First-principles data

| Crystal | Symmetry | Theory | Result |
|---|---|---|---|
| Ti2MoSi2 | P4/mbm | DFT-r2SCAN | absorptive part of the interband relative permittivity at 3 eV 18; absorptive part of the interband relative permittivity at 5 eV 10 |
| La3Ru2Ag | P4/mmm | DFT-r2SCAN | absorptive part of the interband relative permittivity at 0.5 eV 52; absorptive part of the interband relative permittivity at 0.75 eV 42; absorptive part of the interband relative permittivity at 1 eV 35; absorptive part of the interband relative permittivity at 1.25 eV 31; absorptive part of the interband relative permittivity at 1.5 eV 27; absorptive part of the interband relative permittivity at 2 eV 22 |
| SrCa2Pd2 | C2/c | DFT-r2SCAN | absorptive part of the interband relative permittivity at 3 eV 5.2; absorptive part of the interband relative permittivity at 5 eV 3.3 |
| Pd7O8 | Pm-3 | DFT-r2SCAN | absorptive part of the interband relative permittivity at 0.5 eV 6.5; absorptive part of the interband relative permittivity at 0.75 eV 15; absorptive part of the interband relative permittivity at 1 eV 7.2; absorptive part of the interband relative permittivity at 1.25 eV 9.9; absorptive part of the interband relative permittivity at 1.5 eV 13; absorptive part of the interband relative permittivity at 2 eV 18 |
| CaYCu2 | Amm2 | DFT-r2SCAN | absorptive part of the interband relative permittivity at 0.5 eV 84; absorptive part of the interband relative permittivity at 0.75 eV 67; absorptive part of the interband relative permittivity at 1 eV 40; absorptive part of the interband relative permittivity at 1.25 eV 28; absorptive part of the interband relative permittivity at 1.5 eV 19; absorptive part of the interband relative permittivity at 2 eV 8.3 |
| YWC2 | Pnma | DFT-r2SCAN | absorptive part of the interband relative permittivity at 0.5 eV 53; absorptive part of the interband relative permittivity at 0.75 eV 38; absorptive part of the interband relative permittivity at 1 eV 21; absorptive part of the interband relative permittivity at 1.25 eV 12; absorptive part of the interband relative permittivity at 1.5 eV 13; absorptive part of the interband relative permittivity at 2 eV 18 |
| CaPdIn4 | Pmma | DFT-r2SCAN | absorptive part of the interband relative permittivity at 0.5 eV 49; absorptive part of the interband relative permittivity at 0.75 eV 36; absorptive part of the interband relative permittivity at 1 eV 46; absorptive part of the interband relative permittivity at 1.25 eV 56; absorptive part of the interband relative permittivity at 1.5 eV 51; absorptive part of the interband relative permittivity at 2 eV 27 |
| CaYPd2 | P4/mmm | DFT-r2SCAN | absorptive part of the interband relative permittivity at 3 eV 5.4; absorptive part of the interband relative permittivity at 5 eV 7.4 |